Calculated properties

HfZr2N3 (P-3m1) by GGA-PBEsol => B0 275 GPa
LaRu3C2 (P6/mmm) by GGA-PBE => atomic volume 13.0 Å³/atom
Mg4TeSSe2 (I-42m) by GGA-PBE => atomic volume 28.2 Å³/atom
MgB2Si2 (P21/c), neutral Mg vacancy, 30-atom cell, from the pure elements by r²SCAN => E_form 2.29 eV